First-principles data

1. BPC2 (110) surface [P2221, #17], slab thickness = 11.4 Å: GGA-PBEsol surface energy 2.09 J/m2
2. hcp Cd (10-10) surface [P63/mmc, #194], slab thickness = 12.7 Å: WC (remark: doubtful: it includes the strain energy of another functional's geometry) surface energy 0.52 J/m2; vs experimental value: Cd (phase not stated): mean surface energy 0.67 J/m² (573 K)
3. HgTiN2 (11-20) surface [P3m1, #156], slab thickness = 6.9 Å: GGA-PBE surface energy 0.90 J/m2
4. alpha-quartz GeO2 (0001) surface, slab thickness = 9.5 Å: rigid-ion Morse (force field) surface energy 1.22 J/m2